DFT results

a mean-field microkinetic model on optB88-vdW//rev-vdW-DF2 (worse than guessing on published processes) predicts that thermal ALD of Ru on Ru(0001) from Ru(cymene)(chd), then O2, then H2 (doses: 10 Pa for 2 s then 100 Pa for 10 s then 100 Pa for 10 s, with 5 s purges, chd: 1,3-cyclohexadiene, cymene: p-cymene) (remark: this model missed its lab check; the model has no sink for the precursor's carbon, so any that stays limits growth; self-limited growth) has a net growth per cycle (GPC) of Ru at 200 °C of 1.5 atoms/nm², a net growth per cycle (GPC) of Ru at 300 °C of 1.4 atoms/nm² and a net growth per cycle (GPC) of Ru at 400 °C of 1.2 atoms/nm².